Simulation summary

## ferroelectric orthorhombic hafnium dioxide, Zr_Hf-O_i complex, charge -1, spin 1/2, about C1 symmetry, nucleus: O with 3 Hf at 2.03 to 2.18 Å, 2.37 Å from the atom with the most spin
HSE06 results
remark: this charge is never the stable one; the electron may be partly the host's own
isotropic ¹⁷O hyperfine constant A_iso: -4.03 MHz
axial component of the ¹⁷O hyperfine tensor, (A∥ − A_iso)/2: -3.15 MHz
¹⁷O quadrupole coupling constant: 1.17 MHz
nuclear quadrupole coupling asymmetry η: 0.61
spin-up minus spin-down electron count in the atom's Voronoi cell: 0.016 electrons
s-orbital spin population in the atom's PAW sphere: 0.001 electrons

## monoclinic ZrO2 [P21/c], Li on Zr's site, charge -2, spin 1/2, about C1 symmetry, nucleus: O with 2 Zr at 1.96 to 1.99 Å and 1 Li at 2.15 Å, 2.82 Å from the atom with the most spin
PBEsol on HSE06 geometries results
remark: this charge is never the stable one
isotropic ¹⁷O hyperfine constant A_iso: -3.81 MHz
axial component of the ¹⁷O hyperfine tensor, (A∥ − A_iso)/2: -8.61 MHz
¹⁷O quadrupole coupling constant: 1.22 MHz
spin-up minus spin-down electron count in the atom's Voronoi cell: 0.054 electrons

## alpha-Al2O3 [R-3c], Sc on Al's site, charge -1, spin 1/2, about C1 symmetry, nucleus: O with 3 Al at 1.81 to 1.95 Å and 1 Sc at 2.19 Å, 2.19 Å from the atom with the most spin, the highest in isotropic coupling's size of 3 such
HSE06 results
isotropic ¹⁷O hyperfine constant A_iso: -7.62 MHz
axial component of the ¹⁷O hyperfine tensor, (A∥ − A_iso)/2: -1.52 MHz
¹⁷O quadrupole coupling constant: 2.93 MHz
nuclear quadrupole coupling asymmetry η: 0.73
spin-up minus spin-down electron count in the atom's Voronoi cell: 0.019 electrons
s-orbital spin population in the atom's PAW sphere: 0.001 electrons

## quartz-type germanium oxide, Al_Ge-Si_Ge complex, charge 0, spin 1/2, about C1 symmetry, nucleus: O with 1 Si at 1.60 Å and 1 Al at 1.70 Å, 2.72 Å from the atom with the most spin
PBEsol on HSE06 geometries results
remark: HSE06, which gave the structure, may spread the hole too far
isotropic ¹⁷O hyperfine constant A_iso: -2.10 MHz
axial component of the ¹⁷O hyperfine tensor, (A∥ − A_iso)/2: -14.6 MHz
¹⁷O quadrupole coupling constant: -3.20 MHz
spin-up minus spin-down electron count in the atom's Voronoi cell: 0.094 electrons

## zircon-type hafnium orthosilicate, vanadium-on-hafnium substitution, charge 0, spin 1/2, about D2d symmetry, nucleus: O with 1 Si at 1.62 Å and 2 Hf at 2.12 to 2.26 Å, 4.04 Å from the atom with the most spin, mean of 8 alike
DD-PBE0 on HSE06 geometries results
isotropic ¹⁷O hyperfine constant A_iso: -0.23 MHz
axial component of the ¹⁷O hyperfine tensor, (A∥ − A_iso)/2: -0.23 MHz
spin-up minus spin-down electron count in the atom's Voronoi cell: 0.001 electrons

## HZO [No. 7], La_Zr-Ti_Hf complex, polar orthorhombic phase, Hf and Zr in alternate (001) planes, charge 0, spin 1/2, about C1 symmetry, nucleus: O with 1 Ti at 1.92 Å, 1 O at 2.13 Å, 1 Zr at 2.13 Å and 1 La at 2.39 Å, 2.13 Å from the atom with the most spin
HSE06 results
remark: a lower, rearranged state exists
isotropic ¹⁷O hyperfine constant A_iso: -56.6 MHz
axial component of the ¹⁷O hyperfine tensor, (A∥ − A_iso)/2: -66.1 MHz
¹⁷O quadrupole coupling constant: -6.41 MHz
nuclear quadrupole coupling asymmetry η: 0.81
spin-up minus spin-down electron count in the atom's Voronoi cell: 0.404 electrons
s-orbital spin population in the atom's PAW sphere: 0.010 electrons

## MgO [Fm-3m], B on Mg's site next to N on O's site, charge -1, spin 1/2, about Cs symmetry, nucleus: O with 5 Mg at 1.97 to 2.05 Å, 2.89 Å from the atom with the most spin
PBEsol on HSE06 geometries results
remark: this charge is never the stable one
isotropic ¹⁷O hyperfine constant A_iso: -40.4 MHz
axial component of the ¹⁷O hyperfine tensor, (A∥ − A_iso)/2: -3.97 MHz
¹⁷O quadrupole coupling constant: 1.40 MHz
spin-up minus spin-down electron count in the atom's Voronoi cell: 0.039 electrons

## low quartz (silicon dioxide), S_O-O_i complex, charge +1, spin 1/2, about C1 symmetry, nucleus: O with 2 Si at 1.62 Å, 3.07 Å from the atom with the most spin
r2SCAN on HSE06 geometries results
remark: in a test radical the isotropic part was over 25% off the all-electron value
isotropic ¹⁷O hyperfine constant A_iso: -15.1 MHz
axial component of the ¹⁷O hyperfine tensor, (A∥ − A_iso)/2: -3.71 MHz